According to r2SCAN+D3(BJ)-ATM, AgCu4Zn5 in P4/mmm has a volume of 12.9 Å³ per atom. At the r2SCAN-L level, Ca5Mg in P-6m2 shows a density of states within about 0.4 eV of the Fermi level of 1.195 states/eV per atom.